DFT results

## In3AlAs2SbP [Cm]
HSE06 results
highest zone-centre vibration of the computed cell: 365.5 cm⁻¹
energy of mixing from In3AlAs2Sb2 and In3AlAs2P2 in the Cmm2 structure: 16.39 meV/atom

## Sc2GaAl3 [R-3m]
r2SCAN+SOC results
volume: 17.7 Å³/atom

## Au2InSb [Pm]
rMS-RPBEl results
density of states within about 0.2 eV of the Fermi level: 0.397 states/eV per atom
mean Fermi velocity: 9.283 10⁵ m/s

## CoNi3Pt2 [P3m1]
LAK results
density of states within about 0.2 eV of the Fermi level: 0.775 states/eV per atom
spin polarisation near the Fermi level: -61.22 %
largest spin moment on one atom: 1.983 μB